r²SCAN predicts that monoclinic PtAl [#12] has a minimum Pt–neighbor distance d_min of 2.565 Å.